## wurtzite AlN [No. 186], complex formed by a magnesium substitutional on aluminum and interstitial hydrogen, charge -1, spin 1/2, about Cs symmetry, nucleus: Al with 4 N at 1.87 to 1.92 Å and 1 H at 1.97 Å, 1.97 Å from the atom with the most spin, mean of 2 alike
r2SCAN on HSE06 geometries results
remark: this charge is never the stable one
²⁷Al CQ: -1.62 MHz
∫(ρ↑ − ρ↓) dV over the atom's Voronoi cell: 0.003 electrons

## α-Al2O3, complex formed by a carbon substitutional on aluminum and a germanium substitutional on aluminum, charge -1, spin 1/2, about C3 symmetry, nucleus: Al with 6 O at 1.84 to 1.98 Å, 3.1 Å from the atom with the most spin, mean of 3 alike
HSE06 results
remark: this charge is never the stable one
²⁷Al CQ: 3.93 MHz
quadrupole asymmetry parameter: 0.61
∫(ρ↑ − ρ↓) dV over the atom's Voronoi cell: 0.002 electrons